Calculated properties

In at the Σ13 (510)[001] symmetric tilt grain boundary in fcc Cu, substituting for Cu 2.2 Å from the boundary plane, one solute atom per 0.98 nm² / r2SCAN (remark: this method missed its lab check) / segregation energy ΔE_seg from a bulk Cu substitutional site (negative if bound): -0.38 eV
Sc impurity at the coincidence interface of (111)-oriented Cu and (0001)-oriented Ru, replacing one Cu atom 3.2 Å from the interface, one solute per 0.72 nm², 13:12 commensurate surface cells, twist angle 16.1°, in-plane strains of -2.7% and -2.7% in Ru / r2SCAN (remark: not checked against measurements; an idealized interface, with no sites tried inside the Ru) / segregation energy ΔE_seg from a bulk Cu substitutional site (negative if bound): -0.13 eV
Pb at the Cu(111)/TiN(111) coincidence interface with N-terminated TiN, solute substitution for Cu at a distance of 0.8 Å from the interface plane, one solute per 0.66 nm², 4:3 surface-cell coincidence, 30° rotation, strain on TiN -2.4% and -2.4% / r2SCAN (remark: not checked against measurements; an idealized interface, with no sites tried inside the TiN) / segregation energy ΔE_seg from a bulk Cu substitutional site (negative if bound): 0.69 eV
Zn at the Ta-terminated Cu(111)/B1-TaN(111) coincidence interface, most compressed Cu site substituted (one solute per 0.72 nm²), 13:9 commensurate cells, misorientation 13.9°, TaN strains -2.3% and -2.3% / r2SCAN (remark: not checked against measurements; an idealized interface, with no sites tried inside the TaN; the partner has distorted) / segregation energy ΔE_seg from a bulk Cu substitutional site (negative if bound): 0.08 eV
magnesium at the coincidence-lattice interface between Cu(111) and the N-terminated (000-1) face of wurtzite-structure AlN, solute substitution for Cu at a distance of 0.6 Å from the interface plane, one solute per 0.72 nm², 13:9 surface-cell coincidence, 13.9° rotation, strain on AlN -2.2% and -2.2% / r2SCAN (remark: not checked against measurements; an idealized interface, with no sites tried inside the AlN; the cell's two interfaces act on each other across the thin layer) / segregation energy ΔE_seg from a bulk Cu substitutional site (negative if bound): -1.54 eV